Calculated properties

Q: What does DFT (r2SCAN) give for the recoil ejection of HfBr from the surface of amorphous HfO$_2$ slab, bare before O was replaced by 2 Br at 2.5 per nm² (outward normal kick, whole HfBr moiety with shared ligands, anchored by 3 Hf-O, 3 Hf-Br and 1 Br-Hf bonds, Hf 1.62 Å below the highest atom, 1.19 nm² cell, 0 K) (remark: a learned potential made the glass)?
A: The average Hf-O bond length to the surface before the kick is 1.99 Å, the average Hf-Br bond length to the surface before the kick is 2.94 Å, the initial length of the Br–Hf bond to the surface is 2.79 Å, the intragroup Hf-Br bond length before the kick is 2.72 Å, the total QTAIM charge of the group prior to recoil is 1.83 e and the Bader partial charge on the recoil hafnium atom before it is kicked is 2.45 e.